DFT results

MgHg3RhNi (C2/m) (at 12 GPa) was studied in PBEsol, where its computed band gap equals 0.00 eV.

WP4 (#12) was studied in r2SCAN, where its mean distance from the W site to its 6 nearest neighbours equals 2.425 Å.